## tau-MnAl in P4/mmm, #123, -2.4% biaxial strain in the (110) plane
HSE results
DOS near EF (about ±0.2 eV): 0.330 states/eV per atom
electron spin polarization in an energy window around EF: -43.59 %
max. atomic spin moment ms: 3.851 Bohr magnetons
observed: unstrained MnAl (τ, P4/mmm): ordered moment = 1.94 μB (for Mn)

## Hf4N in Pm-3m, #221
LAK results
DOS near EF (about ±0.2 eV): 0.866 states/eV per atom

## Y2Si3 in Imm2, #44
optB88-vdW results
DOS near EF (about ±0.2 eV): 0.341 states/eV per atom

## Ga5N3P2 in R3m
r²SCAN results
DOS near EF (about ±0.2 eV): 0.043 states/eV per atom

## W2PtRu in Amm2
GGA-PBEsol results
DOS near EF (about ±0.2 eV): 0.858 states/eV per atom
G_Hill: 134.2 GPa
Young's modulus E in the Hill approximation: 353.8 GPa
Poisson's ratio from the Hill-averaged bulk and shear moduli: 0.318
longitudinal sound velocity vl (polycrystalline): 5.199 km s⁻¹
isotropic aggregate VS: 2.686 km s⁻¹

## Ni2CuAl in P4/mmm, #123
LAK results
DOS near EF (about ±0.2 eV): 0.269 states/eV per atom

## Li2RhSb in F-43m, #216
WC results
DOS near EF (about ±0.2 eV): 0.471 states/eV per atom
average Fermi velocity: 6.700 10⁵ m/s
G_Hill: 35.75 GPa
Young's modulus E in the Hill approximation: 94.58 GPa
C11: 108.6 GPa
C12: 78.99 GPa

## Ru2Ni in P-3m1, #164, +0.8% biaxial strain in the (0001) plane
DFT-LDA results
DOS near EF (about ±0.2 eV): 1.419 states/eV per atom
average Fermi velocity: 3.580 10⁵ m/s

## NbAu4 in I4/m, #87, -2.4% uniaxial strain along [001]
SCAN results
DOS near EF (about ±0.2 eV): 0.901 states/eV per atom

## BaAl2 in Fd-3m, #227
r²SCAN results
DOS near EF (about ±0.2 eV): 0.518 states/eV per atom
Drude plasma energy ħω_p averaged over directions: 4.902 eV
direction-averaged ρλ: 14.95 10⁻¹⁶ Ω m²

## BaPdZn2 in R-3m, #166
TM results
remark: doubtful: the cell isn't fully relaxed
DOS near EF (about ±0.2 eV): 0.629 states/eV per atom
average Fermi velocity: 4.753 10⁵ m/s

## cubic perovskite BaNbO3, at 15 GPa
SCAN results
DOS near EF (about ±0.2 eV): 0.227 states/eV per atom

## PtAl3 in P21/m, #11
GGA-PBEsol results
DOS near EF (about ±0.2 eV): 0.314 states/eV per atom

## VPt3Zn2 in P4/mmm, #123
r²SCAN-L results
DOS near EF (about ±0.2 eV): 0.546 states/eV per atom

## PdPtIn2 in Fm-3m
AM05 results
DOS near EF (about ±0.2 eV): 0.357 states/eV per atom
average Fermi velocity: 10.08 10⁵ m/s

## CoWF6 in R-3, #148
MS-B86bl results
DOS near EF (about ±0.2 eV): 0.697 states/eV per atom
electron spin polarization in an energy window around EF: -100 %
max. atomic spin moment ms: 2.475 Bohr magnetons